[r²SCAN+rVV10 with HSE06 band edges] cubic AlAs4In3 [P-43m], carbon in an interstitial position (C_i), an ordered alloy, with the pure elements as reservoirs (remark: a lower state may be missing; not checked against measurements): E_form (EF at midgap) = 4.41 eV, favoured charge state with the Fermi energy at the middle of the band gap = 1 e
[r²SCAN+rVV10] 3-atom Al cluster on α-SiO2(101) (cristobalite) with a surface F density of 4.9 nm⁻², lowest heaped or upright form: minimum intra-cluster Al-Al bond length = 2.49 Å, d_min to surface F = 3.45 Å, Q_Bader of the cluster = 0.08 e, net spin magnetisation of the cluster by Hirshfeld partitioning = 0.9 μ_B, cluster–support adhesion energy, E_adh (gas-phase cluster fixed in the adsorbed geometry as reference, positive for binding) = 0.22 eV
[DFT-LDA] vacancy-compensated N-doped tetragonal HfO2 (P42/nmc), with N on 3.12% of anion sites and vacancies on 1.56% of O sites, clamped to the polar phase's (001) plane at +2% biaxial strain, in its own lowest orientation, Hf32O61N2 cell (remark: not checked against measurements; the tetragonal cell is distorted, and is tetragonal only on average): average ion-clamped dielectric constant ε∞ = 5.20
[DFT (r2SCAN)] H at an interstitial site in amorphous In-Ga-Zn oxide (In:Ga:Zn = 2:2:1 at. ratio), 32 sampled sites that can trap electrons, Fermi level at the conduction band minimum (remark: a learned potential made the glass): sites stable in the +1 charge state, as a share of all sites = 100 %
[DD-PBE0 on HSE06 geometries] beta-silicon nitride, platinum in an interstitial position (Pt_i), charge +1, spin 1/2, about Ci symmetry, nucleus: Si with 4 N at 1.71 to 1.77 Å, 2.8 Å from the atom with the most spin, mean of 2 alike (remark: the isotropic part lacks core polarization): ²⁹Si a_iso = 4.27 MHz, axial spin-dipolar term b of the ²⁹Si A-tensor (A∥ = a_iso + 2b) = -0.50 MHz
[transition-state theory on rev-vdW-DF2//r²SCAN+rVV10] Si(100)(2×1) with two F atoms per dimer (one on each Si), etch step (*Si)SnF3 + HF(g) → *SiH + SnF4(g) (HF breaking the last Sn-Si back bond; once the site has reacted with 2 F2; Sn in place of the reacting Si atom), 1.18 nm² cell (remark: r2SCAN+rVV10 missed its lab check on barriers): log₁₀[r(1 Torr, 25 °C)/s⁻¹] for reaction from the gas phase (r per free site) = -20.6, log₁₀[r(1 Torr, 250 °C)/s⁻¹] for reaction from the gas phase (r per free site) = -10.6, log₁₀[r(1 Torr, 600 °C)/s⁻¹] for reaction from the gas phase (r per free site) = -5.2, log10 of the rate constant in s⁻¹ for reaction from the adsorbed state at 25 °C = -16.2, log10 of the rate constant in s⁻¹ for reaction from the adsorbed state at 250 °C = -4.0, log10 of the rate constant in s⁻¹ for reaction from the adsorbed state at 600 °C = 2.6
[DFT (r2SCAN)] tetragonal Cu2Sc [I4/mmm]: a-axis lattice constant = 3.2691 Å, lattice constant c = 8.3282 Å
[PBE0-D3(BJ)] gaseous [Be(OH)2]2: molecular dipole moment = 0.03 D, highest occupied molecular orbital eigenvalue, ε_HOMO = -8.27 eV, computed E_gap (HOMO-LUMO) = 7.64 eV, ZPE = 163.4 kJ/mol, molar entropy under standard conditions of pressure, 298 K = 355 J/(mol K), harmonic wavenumber of the strongest infrared band = 1251 cm⁻¹
[DFT (PBEsol)] Ta_2/W2N(001), tetragonal β-Mo2N prototype, unterminated, lowest form found, unreacted with the surface (remark: the same calculation in r2SCAN+rVV10 missed its lab check; rests on an intact structure that is metastable against reacting with the surface; the surface is metastable, as it has a lower form): −E_form per atom of the adsorbed cluster, relative to isolated adatoms (positive = stable) = 0.25 eV, energy required to detach a single atom from the cluster onto the bare surface as an isolated adatom = 0.50 eV, E/atom above the bulk metal = 1.35 eV, binding energy per atom relative to free atoms (positive = bound) = 7.58 eV
[r²SCAN-D4/SMD//B3LYP-D4] aqueous cleavage of the Ti-N bond of Ti(NH2)3-NHTi(NH2)3 (a cluster model of a nitrogen-rich nitride of Ti) by water, 3 further explicit waters, in pure water, hydrolysis (remark: this method missed its lab check; the metal has fewer neighbors than in many solids, so may react far more easily than its film; the metal may hold too few waters; ωB97M-V's barriers on metals are below measured ones; forms with a further bridge, which can be much lower, were left out): Gibbs free energy of activation ΔG‡ at 25 °C for the greatest climb from the reactants or any previously reached minimum = 30.4 kJ/mol, log₁₀(k_TST/s⁻¹) per bond (pure H₂O, 25 °C) = 7.5
[RPBE//rev-vdW-DF2] the reaction CH2CHCHCH2O* → CH2CHCCH2O* + H* on Ru(10-11): activation energy from the adsorbed reactant = 0.20 eV
[RPBE//rev-vdW-DF2] the reaction TaI5(g) + 13/4 SiH4(g) → TaSi2(s) + 5/4 SiI4(g) + 13/2 H2(g) (remark: this method missed its lab check, putting depositions too far uphill): reaction energy (electronic) = -1.10 eV, free energy of reaction, ΔGr, at 200 °C and a partial pressure of 1 bar for each gas = -2.94 eV, free energy of reaction, ΔGr, at 300 °C and a partial pressure of 1 bar for each gas = -3.28 eV, free energy of reaction, ΔGr, at 400 °C and a partial pressure of 1 bar for each gas = -3.63 eV
[harmonic transition-state theory on RPBE//rev-vdW-DF2] reaction Mo((CH3)3CN)(N(CH3)2)2* → Mo((CH3)3CN)(N(CH3)2)* + N(CH3)2* on Si-terminated Mo3Si(110): log10 of the forward rate constant in s⁻¹ at 200 °C = 7.3, log10 of the forward rate constant in s⁻¹ at 300 °C = 8.3, log10 of the forward rate constant in s⁻¹ at 400 °C = 9.0, 300 °C reverse rate constant per site at unit coverages, log10(k/s⁻¹) = 2.9
[PBE0-D3(BJ)/SMD//B3LYP-D4] aqueous cleavage of the Ge-O bond of Ge(OH)3-OSiH3 (a cluster model of SiGe's oxide) by H2O2 (keeping its O-O bond), 3 further explicit waters, etchant at 1 mol/L, an alternative to the lowest path found, associative path (remark: this method missed its lab check): Gibbs free energy of activation ΔG‡ at 25 °C for the greatest climb from the reactants or any previously reached minimum = 69.5 kJ/mol
[PBEsol ΔSCF on r²SCAN+rVV10 geometries] bare InP(110), N atom (in C6H18HfN3; bonded to 2 C and Hf, and to In of the surface) of the adsorbed product of the step Hf(NMe2)4 → Hf(NMe2)3* + NMe2*, coverage 0.68 per nm² (remark: not checked against measurements; the product may have lower forms): ΔEB(N 1s) vs. N bonded to 2 C and 1 Hf in Hf(NMe2)4(g) = 0.59 eV
[rev-vdW-DF2] In_Mo in MoSi2(112) (tetragonal, Si-terminated, site depth 5.0 Å): vertical offset of In above the highest atoms of the clean substrate = -4.91 Å, off-center displacement of In = 0.13 Å, shortest In–Si distance = 2.73 Å, shortest In–Mo distance = 3.13 Å, Bader charge on In = 0.34 e, maximum host-atom displacement Δr_max = 0.45 Å